DFT results

Formula, Space group, System, Theory, Remark, Result
CrF5, "Pbcm, #57", "Mn on the Cr site, 1 out of 4", optB88-vdW, -, net spin magnetisation per cell 5 Bohr magnetons; maximum local spin moment 1.979 Bohr magnetons
Se2S, P21, "Cl substituting for Se (site 2 of 2), 1 in 24", r2SCAN+rVV10, -, net spin magnetisation per cell 1 Bohr magnetons; maximum local spin moment 0.308 Bohr magnetons
Rb2AcYSe4, "P2/m, #10", "As on the Se site (next to 2 Ac, 3 Rb and 1 Y), 1 out of 16", TM, -, net spin magnetisation per cell 1 Bohr magnetons; maximum local spin moment 0.312 Bohr magnetons
delafossite CuGaO2, -, "P on the Cu site, 14.3% P-doped", r2SCAN meta-GGA, -, net spin magnetisation per cell 1.945 Bohr magnetons; maximum local spin moment 0.340 Bohr magnetons
PdF3, "P321, #150", "Cu on the Pd site (site 1 of 2), 1 out of 9", r2SCAN meta-GGA, doubtful: two programs disagree under PBEsol, net spin magnetisation per cell 2 Bohr magnetons; maximum local spin moment 1.344 Bohr magnetons
wurtzite InAs, P63mc, "Cr substituting for In, 1 in 18", AM05, "doubtful: the moment doesn't fit the electron count, so bands are partly filled on this k-mesh", net spin magnetisation per cell 2.75 Bohr magnetons; maximum local spin moment 3.044 Bohr magnetons
2H-SnS2, "P-3m1, #164", "Ag on the Sn site, 1 out of 9", LDA (VWN), -, net spin magnetisation per cell 0.902 Bohr magnetons; maximum local spin moment 0.160 Bohr magnetons
InGa5Al2N8, "P-4m2, #115", "Si on the N site (next to 1 Al and 3 Ga), 1 out of 16", DFT-LDA, -, net spin magnetisation per cell 0.924 Bohr magnetons; maximum local spin moment 0.396 Bohr magnetons
LiGaI4, "I-4, #82", "Pb on the Ga site, 1 out of 5", GAM, -, net spin magnetisation per cell 0.999 Bohr magnetons; maximum local spin moment 0.121 Bohr magnetons
Cu2FeSnS4, "I-42m, #121", "Mn on the Cu site, 1 out of 8", r2SCAN meta-GGA, not the ground state, net spin magnetisation per cell 20.04 Bohr magnetons; maximum local spin moment 4.317 Bohr magnetons
tau-Co20Al3B6, -, "Se on the B site, 1 out of 6", DFT (PBEsol), doubtful, net spin magnetisation per cell 15.78 Bohr magnetons
AlBN2, "Imm2, #44", "Zn on the B site (site 1 of 3), 25% Zn-doped", revTPSS, doubtful, net spin magnetisation per cell 0.150 Bohr magnetons; maximum local spin moment 0.048 Bohr magnetons
MoOCl4, "I4, #79", "Nb on the Mo site, 1 out of 4", r2SCAN+D3(BJ), -, net spin magnetisation per cell 1 Bohr magnetons; maximum local spin moment 0.163 Bohr magnetons
Cd3Zn3S4Se2, "P-4m2, #115", "P on the Se site, 1 out of 4", r2SCAN+D3(BJ)-ATM, "doubtful: the moment doesn't fit the electron count, so bands are partly filled on this k-mesh", net spin magnetisation per cell 0.873 Bohr magnetons; maximum local spin moment 0.283 Bohr magnetons
W4MoO12, "I4/mmm, #139", "vanadium on the W site, 1 out of 8", vdW-DF2, doubtful, net spin magnetisation per cell 4.555 Bohr magnetons
KP, "P212121, #19", "Si on the P site (6-fold site), 1 out of 16", r2SCAN+D3(BJ)-ATM, -, net spin magnetisation per cell 1 Bohr magnetons; maximum local spin moment 0.201 Bohr magnetons
YSc3In2N6, "P-3m1, #164", "neutral In vacancy, 36 atoms/cell", HISS, doubtful, net spin magnetisation per cell 3 Bohr magnetons
4H-Ag, "P63/mmc, #194", "substitutional Mo (site 1 of 2), 1 out of 36", DFT (PBEsol), doubtful, net spin magnetisation per cell 1.991 Bohr magnetons; maximum local spin moment 1.629 Bohr magnetons
zinc blende BeSe, "F-43m, #216", "C on the Se site, 1 out of 27", MS1, "doubtful: the moment doesn't fit the electron count, so bands are partly filled on this k-mesh", net spin magnetisation per cell 1.184 Bohr magnetons; maximum local spin moment 0.259 Bohr magnetons
Ga7Te10, "R32, #155", "Zr on the Ga site (site 1 of 3), 1 out of 14", DFT (PBEsol), doubtful, net spin magnetisation per cell 0.496 Bohr magnetons; maximum local spin moment 0.178 Bohr magnetons
pyrite-type PbO2, Pa-3, "Sc substituting for Pb, 1 in 8", vdW-DF-cx, doubtful, net spin magnetisation per cell 0.000 Bohr magnetons; maximum local spin moment 0.000 Bohr magnetons
Cs3AuO, P63/mmc, "neutral O vacancy, 30-atom cell", r2SCAN meta-GGA, doubtful, net spin magnetisation per cell 0.498 Bohr magnetons; maximum local spin moment 0.008 Bohr magnetons
Ba2MnAs2O8, "P-1, #2", "Sn on the As site, 1 out of 4", r2SCAN+rVV10, -, net spin magnetisation per cell 9 Bohr magnetons; maximum local spin moment 4.176 Bohr magnetons
Zn4SSeTe2, "R3m, #160", "Sb on the Zn site (next to 3 S and 1 Te), 1 out of 16", optPBE-vdW, -, net spin magnetisation per cell 0.928 Bohr magnetons; maximum local spin moment 0.243 Bohr magnetons
ε-InSe, -, "Mo on the In site (site 2 of 2), 1 out of 16", r2SCAN+rVV10, doubtful, net spin magnetisation per cell 3 Bohr magnetons; maximum local spin moment 2.071 Bohr magnetons
K4ZnSb2, "R-3m, #166", "Ga on the Zn site, 1 out of 4", r2SCAN0, -, net spin magnetisation per cell 1 Bohr magnetons; maximum local spin moment 0.044 Bohr magnetons
AgC4N3, Ima2, "Pt substituting for Ag, 1 in 6", r2SCAN+D3(BJ)-ATM, -, net spin magnetisation per cell 1 Bohr magnetons; maximum local spin moment 0.391 Bohr magnetons
Ti3Co4Ni2Al3, P4mm, "neutral Co-on-Ni antisite (13-fold site), 48-atom cell", r2SCAN meta-GGA, doubtful, net spin magnetisation per cell 8.321 Bohr magnetons; maximum local spin moment 1.467 Bohr magnetons
SrRu2O6, "P-31m, #162", "Cl on the O site, 1 out of 18", HSE06 hybrid DFT, -, net spin magnetisation per cell 5 Bohr magnetons; maximum local spin moment 1.734 Bohr magnetons
Ni2Mo3O8, "P63mc, #186", "Al on the Ni site (4-fold site), 1 out of 4", DFT (PBEsol), -, net spin magnetisation per cell 5 Bohr magnetons; maximum local spin moment 1.452 Bohr magnetons
VNb4O12, "P1, #1", "Mo on the Nb site (site 2 of 4), 1 out of 8", r2SCAN meta-GGA, doubtful: the cell isn't fully relaxed, net spin magnetisation per cell 3 Bohr magnetons; maximum local spin moment 1.191 Bohr magnetons
MgPbBr4, "P2/m, #10", "Sb on the Pb site, 1 out of 4", MS0, -, net spin magnetisation per cell 0.997 Bohr magnetons; maximum local spin moment 0.273 Bohr magnetons